r²SCAN+rVV10//rev-vdW-DF2 gives the reaction cyclo[CCH(O)CHCH2CHCH]* → cyclo[CCH(O)CHCHCHCH]* + H* on Ir(211) (remark: the same calculation in rev-vdW-DF2 missed its lab check) an ETS − EIS, with the adsorbed reactant as initial state of 0.60 eV.